Computed values

r2SCAN predicts that S3 Sc4 Se1 (Cmmm, no. 65) has a mean Bader effective charge Q_B of Sc of 1.61 e, a mean Bader effective charge Q_B of Se of -1.44 e and a mean Bader effective charge Q_B of S of -1.67 e.